Computed values

| compound | space group | system | functional | remark | ΔE_sub [eV] |
|---|---|---|---|---|---|
| HfNi2As2 | P-3m1 | Pt substituting for Ni, 1 in 12 | MACE-MPA-0 (machine-learned potential) | - | 0.22 |
| ZnGa2O4 | I4_1/amd, tetragonal | silver incorporated on the gallium sublattice (Ag_Ga), 1/8 substitution | WC | doubtful: it includes the strain energy of another functional's geometry | 5.75 |